Simulation summary

Crystal  Space group  Case  Method  Remark  Result
calcium tetrafluoroborate (Ca(BF<sub>4</sub>)<sub>2</sub>)  I-4m2, No. 119  -  r²SCAN  -  enthalpy of formation -3.44 eV/atom
Li2CaLuMgAlN4  P21/m  -  r²SCAN  -  elastic shear modulus 103 GPa; tensile modulus 242 GPa
BaBi2Te4  Pnma  -  r2SCAN+rVV10  -  bulk modulus 39 GPa
Y<sub>4</sub>Te<sub>5</sub>  I4/m, No. 87  -  r²SCAN  -  crystal density 5.73 g/cm3; signed distance to the hull of all other phases (positive above) 13 meV per atom; crystal binding energy relative to isolated atoms 4.74 eV/atom; DOS at the Fermi level 0.39 per eV per atom
Ba<sub>3</sub>Nb<sub>2</sub>O<sub>7</sub>  I4/mmm, No. 139  -  r²SCAN  -  bulk modulus 142 GPa
LaPdGeO (0 0 1)  P4/nmm, No. 129  slab: large  RPBE  -  CO adsorption energy (RPBE) -0.52 eV
CaGaB3O7  Cmme  -  HSE06  -  smallest vertical energy difference, up to 5 eV, between the electron band and the next band near the conduction band edge in HSE06 1.04 eV
Sr<sub>2</sub>IrVO<sub>6</sub> (2 1 1)  I4/m, No. 87  -  r2SCAN+U  may be polar  γ<sub>surf</sub> 1.29 J/m^2
RaTiN2  #14  -  r2SCAN+rVV10  -  enthalpy of formation -1.48 eV/atom
CdBe<sub>3</sub>Te<sub>4</sub>  I-42m, No. 121  -  r²SCAN  -  enthalpy of formation -0.45 eV/atom
Hg<sub>11</sub>Te<sub>12</sub>  P-42m, No. 111  -  r2SCAN+rVV10  -  magnetic moment 0.00 Bohr magnetons per atom
LaMg<sub>2</sub>TaO<sub>6</sub>  P4<sub>2</sub>/n, No. 86  -  r²SCAN  -  enthalpy of formation -3.28 eV/atom